Computed values

r2SCAN predicts that a tin–carbon defect pair (Sn(C)–C(i)) in C in Fd-3m (charge -1, Cs symmetry, local vibrational mode: the highest of 5 found about its light atoms, mainly a stretch of C-C) (remark: the defect has a further local mode, which wasn't calculated) has a harmonic wavenumber of 1861 cm^-1, a harmonic LVM frequency (defect carbon as ¹³C instead of ¹²C) of 1823 cm^-1 and a harmonic wavenumber for ¹²C → ¹³C substitution at a site 1.32 Å from the C atom of the defect of 1833 cm^-1.
r²SCAN+rVV10 gives the band of the symmetric Ni-Cl stretch of Cl bonded to three Ni (mixed with the motion of the slab's own bonds; one mode per cell) at the reacting site after the step MoO2Cl2 → MoO2Cl* + Cl* on bare Ni(111) (0.8 nm² cell) (remark: such values missed their lab check in r2SCAN+rVV10; the product may have lower forms) a harmonic wavenumber of 306 cm^-1.
PBEsol predicts that the band of the antisymmetric Si-N stretch of NH bonded to two Si (one mode per cell) at the reacting site after the step N-H* + SiCl4 → N-SiCl3* + HCl on β-Si3N4(0001) with NH2 and NH coverages of 6.0 and 6.0 nm⁻² (1.5 nm² supercell) (remark: such values missed their lab check in r2SCAN+rVV10; the product may have lower forms) has a harmonic wavenumber of 1023 cm^-1.
r²SCAN+rVV10 gives the band of the C-N stretch of NH bonded to C and Si (mixed with the rock of CH3 bonded to C; Si-N stretch of NH bonded to C and Si; one mode per cell) at the reacting site before the step O-SiH2(NHtBu)* + H2O → O-SiH2(OH)* + tBuNH2 (earlier: SiH2(NHtBu)2 binds at O-H and loses NHtBu as tBuNH2) on amorphous InGaZnO4 slab bearing 6.9 OH per square nanometer of surface (1.2 nm² supercell) (remark: such values missed their lab check in r2SCAN+rVV10; one small patch, and a learned potential made the glass) a harmonic wavenumber of 1012 cm^-1.
r2SCAN gives substitutional nitrogen on the oxygen site (NO) in o-HfO2 in Pca21 (charge +3, at a 3-fold site of O, C1 symmetry, local vibrational mode: the 2nd highest of 2, an asymmetric O-N-Hf stretch) (remark: its lab check passed, but had no case like this; may lie within the host's longitudinal optical band) a harmonic wavenumber of 816 cm^-1, a harmonic vibrational frequency with the defect's ¹⁴N replaced by ¹⁵N of 800 cm^-1 and a harmonic frequency ω with an O atom 1.46 Å away from the defect's N labeled as ¹⁸O instead of ¹⁶O of 804 cm^-1.
r²SCAN+rVV10 predicts that the band of the Si-O stretch of OH bonded to Hf and Si (one mode per cell) at the reacting site after the step O-HfCl3* + H2O2 → O-HfCl2(OOH)* + HCl (earlier: HfCl4 binds at O-H and loses Cl as HCl) on α-cristobalite SiO2(101) surface with 4.9 single silanol groups per nm² (1.6 nm² supercell) (remark: such values missed their lab check in r2SCAN+rVV10; the product may have lower forms; less sure, as it couples to atoms that were held) has a harmonic wavenumber of 828 cm^-1 and a harmonic frequency with H replaced by D of 812 cm^-1.
rev-vdW-DF2 predicts that the band of the W-F stretch of F bonded to Mo and W (mixed with the antisymmetric Mo-F stretch of F bonded to Mo and W; 3 modes per cell) at the reacting site after the step MoF6 → MoF5* + F* on bare W(110) (1.1 nm² cell) (remark: such values missed their lab check in r2SCAN+rVV10; the product may have lower forms) has a mean harmonic wavenumber weighted by IR intensity of 308 cm^-1.
PBEsol predicts that the band of the antisymmetric Si-C stretch of CH3 bonded to Si (mixed with the rock of CH3 bonded to Si; 2 modes per cell) at the reacting site after the step SiMe3(NMe2) → SiMe3* + NMe2* on Al2O3(0001) (α phase, bare surface) (1.4 nm² supercell) (remark: such values missed their lab check in r2SCAN+rVV10; other bonds also changed, which the equation doesn't show; the product may have lower forms) has a mean harmonic wavenumber weighted by IR intensity of 665 cm^-1.
r²SCAN+rVV10 gives the band of the torsion of CH3 bonded to N (mixed with the skeletal bend at Hf bonded to three N and Si; rock of CH3 bonded to N; 4 modes per cell) at the reacting site after the step Si-H* + Hf(NMe2)4 → Si-Hf(NMe2)3* + HNMe2 on 4H-SiC(0001) with each surface Si atom singly terminated by hydrogen (1.0 nm² supercell) (remark: the product may have lower forms) a mean harmonic wavenumber weighted by IR intensity of 354 cm^-1 and a harmonic frequency with H replaced by D of 300 cm^-1.
RPBE at r²SCAN's lattice gives Mg on Ti's site next to interstitial H in rutile TiO2 in P42/mnm (charge -1, C1 symmetry, local vibrational mode: the highest of 2, mainly a stretch of O-H) (remark: the perfect host has unstable modes in r2SCAN) a harmonic wavenumber of 3465 cm^-1.
RPBE predicts that a tin–hydrogen defect pair (Sn(Ge)–H(i)) in diamond-cubic Ge (at the measured lattice, charge -1, C3v symmetry, local vibrational mode: the 2nd highest of 2, a bend or wag of H across its bond to Ge, 2-fold degenerate) (remark: the cell may be too small) has a vibrational wavenumber in the harmonic approximation using a cell with 64 sites and a single k point of 715 cm^-1.
RPBE at r²SCAN's lattice gives a carbon–silicon defect pair (CO–SiGa) in β-Ga2O3 in C2/m (charge -1, at a 4-fold site of O and a 4-fold site of Ga, Cs symmetry, local vibrational mode: the 2nd highest of 2) (remark: its lab check passed, but had no case like this; may lie within the host's longitudinal optical band) a harmonic wavenumber of 803 cm^-1.
PBEsol at r²SCAN's lattice predicts that Cl on Te's site next to Na on Cd's site in zinc-blende CdTe in F-43m (charge 0, C3v symmetry, local vibrational mode: the 2nd highest of 2, 2-fold degenerate) (remark: the cell may be too small; may lie within the host's longitudinal optical band) has a vibrational wavenumber in the harmonic approximation using a cell with 64 sites and a single k point of 152 cm^-1.
PBEsol gives the band of the C-H stretch of CH bonded to two C and two Ru (one mode per cell) at the reacting site before the step C5H5* → C5H4* + H* (earlier: Cp is adsorbed alone) on clean (0001) surface of ruthenium (1.0 nm² supercell) (remark: such values missed their lab check in r2SCAN+rVV10) a harmonic wavenumber of 3017 cm^-1.
r2SCAN gives B on Si's site next to a vacancy of O in HfSiO4 in I41/amd (charge +1, Cs symmetry, local vibrational mode: the 2nd highest of 3) (remark: its lab check passed, but had no case like this; may lie within the host's longitudinal optical band) a harmonic wavenumber of 1158 cm^-1 and a harmonic vibrational frequency with the defect's ¹¹B replaced by ¹⁰B of 1193 cm^-1.
PBEsol at r²SCAN's lattice gives Al on Sc's site next to a vacancy of Sc in cubic Sc2O3 in Ia-3 (charge 0, C1 symmetry, local vibrational mode: the 2nd highest of 2 found about its light atoms, mostly of atoms other than the defect's Al and O) (remark: its lab check passed, but had no case like this; may lie within the host's longitudinal optical band) a harmonic wavenumber of 698 cm^-1.
RPBE at r²SCAN's lattice gives interstitial nitrogen (N(i)) in wurtzite AlN (charge -1, Cs symmetry, local vibrational mode: the only one, an asymmetric N-N-Al stretch) a harmonic wavenumber of 1099 cm^-1.
rev-vdW-DF2 predicts that the band of the symmetric Mo-O stretch of O bonded to Ir and Mo (one mode per cell) at the reacting site after the step MoO2Cl2 → MoO2Cl* + Cl* on bare Ir(111) (1.0 nm² cell) (remark: such values missed their lab check in r2SCAN+rVV10; the product may have lower forms) has a harmonic wavenumber of 787 cm^-1.
r2SCAN predicts that C on As's site next to a vacancy of As in zinc-blende AlAs in F-43m (charge +2, Cs symmetry, local vibrational mode: the 2nd highest of 8) (remark: the structure may be metastable in r2SCAN) has a harmonic wavenumber of 620 cm^-1, a vibrational wavenumber in the harmonic approximation using a cell with 64 sites and a single k point of 625 cm^-1 and a harmonic LVM frequency (defect carbon as ¹³C instead of ¹²C) of 600 cm^-1.
r²SCAN+rVV10 gives the band of the Si-N stretch of NH2 bonded to Hf and Si (one mode per cell) at the reacting site after the step N-H* + Hf(NEtMe)4 → N-Hf(NEtMe)3* + HNEtMe on Si(100)-(2×1), with one NH2 and one H on each dimer, and every NH2 on the same side of the row (1.2 nm² cell) (remark: the product may have lower forms) a harmonic wavenumber of 716 cm^-1 and a harmonic frequency with H replaced by D of 703 cm^-1.
rev-vdW-DF2 predicts that the band of the antisymmetric deformation of CH3 bonded to Mo and Si (mixed with the umbrella of CH3 bonded to N; the higher in wavenumber of 2 such; 2 modes per cell) at the reacting site after the step SiMe3(NMe2) → SiMe3* + NMe2* on clean (110) surface of molybdenum (1.1 nm² supercell) (remark: such values missed their lab check in r2SCAN+rVV10; the product may have lower forms) has a mean harmonic wavenumber weighted by IR intensity of 1414 cm^-1.
r2SCAN predicts that C on O's site next to La on Hf's site in HfZrO4 in Pc (polar orthorhombic phase, Hf and Zr in alternate (001) planes, charge -1, at a 4-fold site of O, C1 symmetry, local vibrational mode: the only one, an asymmetric Zr-C-Hf stretch) (remark: its lab check passed, but had no case like this) has a harmonic wavenumber of 862 cm^-1 and a harmonic LVM frequency (defect carbon as ¹³C instead of ¹²C) of 834 cm^-1.
HSE06 at r²SCAN's lattice gives a cadmium–nitrogen defect pair (CdIn–NP) in cubic InP in F-43m (charge -1, C3v symmetry, local vibrational mode: the highest of 2, 2-fold degenerate) a vibrational wavenumber in the harmonic approximation using a cell with 64 sites and a single k point of 484 cm^-1.
r²SCAN+rVV10 predicts that the band of the bend of NH bonded to Ga and Si (the lower in wavenumber of 2 such; one mode per cell) at the reacting site after the step N-H* + SiMe3(NMe2) → N-SiMe3* + HNMe2 on GaN(10-10) surface with each top-layer Ga capped by one NH2 and each top-layer N by one H (1.0 nm² supercell) (remark: the product may have lower forms) has a harmonic wavenumber of 637 cm^-1.
r²SCAN+rVV10 gives the band of the umbrella of CH3 bonded to C (2 modes per cell) at the reacting site after the step ZnEt2 → ZnEt* + Et* on clean (111) surface of rhodium (1.0 nm² supercell) (remark: such values missed their lab check in r2SCAN+rVV10; the product may have lower forms) a mean harmonic wavenumber weighted by IR intensity of 1388 cm^-1.
PBEsol at r²SCAN's lattice predicts that an arsenic–boron defect pair (AsGa–BGa) in zinc blende GaAs (charge +1, Cs symmetry, local vibrational mode: the 3rd highest of 3) has a vibrational wavenumber in the harmonic approximation using a cell with 64 sites and a single k point of 503 cm^-1.
r²SCAN+rVV10 predicts that the band of the antisymmetric deformation of CH3 bonded to Si (mixed with the umbrella of CH3 bonded to N; 7 modes per cell) at the reacting site after the step SiMe3(NMe2) → SiMe3* + NMe2* on clean (111) surface of gold (1.2 nm² supercell) (remark: such values missed their lab check in r2SCAN+rVV10; the real surface's full reconstruction is left out; the product may have lower forms) has a mean harmonic wavenumber weighted by IR intensity of 1433 cm^-1 and a harmonic frequency with H replaced by D of 1045 cm^-1.
r2SCAN predicts that an aluminum–lithium defect pair (AlZn–LiZn) in wurtzite ZnO in P63mc (charge 0, Cs symmetry, local vibrational mode: the 4th highest of 10, mostly of atoms other than the defect's Al and Li) (remark: its lab check passed, but had no case like this) has a harmonic wavenumber of 657 cm^-1.